Formula	Symmetry	System	Theory	Remark	Highest optical phonon frequency at Γ [cm-1]
cubic Al4SbP3	P-43m, No. 215	-1% [001] uniaxial strain	MACE-MPA-0+D3(BJ) (machine-learned potential)	without LO-TO splitting	403